| crystal | case | method | remark | result |
|---|---|---|---|---|
| unsupported 8-cation-layer (001) slab cleaved from ferroelectric o-ZrO2 (Pca21) | polar axis: c, substitution: O → 2 F, substitutions per face per cell: 2, cell area: 27 Å², face labels: by as-cut polarization | r2SCAN+rVV10 | not checked against measurements; the film left that phase as it relaxed, and what it became depends on the search | average bond length d_avg of F coordinated to 2 metal atoms at the surface with negative polarization charge 2.12 angstrom; mean Bader charge on F atoms coordinated to 2 cations on the negatively poled surface -0.75 e; average bond length d_avg of O coordinated to 3 metal atoms at the surface with negative polarization charge 2.08 angstrom; mean Bader charge on O atoms coordinated to 3 cations on the negatively poled surface -1.29 e |
| t-Hf0.5Zr0.5O2 (110) slab in vacuum (P42/nmc, 4 cation layers) | hkl for a 3.6 × 3.6 × 5.2 Å cell, Hf/Zr planes alternating, 2 × (O → 2 F) per face per 26 Å² | r2SCAN+rVV10 | not checked against measurements; the film left that phase as it relaxed, and what it became depends on the search | mean d(M–F_2c) at the surface 2.10 angstrom; mean net Bader charge of surface F coordinated to 2 metal atoms -0.74 e; mean d(M–O_3c) at the surface 2.06 angstrom; mean net Bader charge of surface O coordinated to 3 metal atoms -1.29 e |
| unsupported 6-cation-layer (100) slab cleaved from ferroelectric o-HfO2 (Pca21) | bulk P along [001], HF surface density of 1 per 25 Å² on each of the two faces | r2SCAN+rVV10 | not checked against measurements | mean d(M–F_2c) at the surface 2.10 angstrom; mean net Bader charge of surface F coordinated to 2 metal atoms -0.74 e; mean d(M–O_2c) at the surface 1.99 angstrom; mean net Bader charge of surface O coordinated to 2 metal atoms -1.23 e; mean d(M–O_3c) at the surface 2.12 angstrom; mean net Bader charge of surface O coordinated to 3 metal atoms -1.34 e |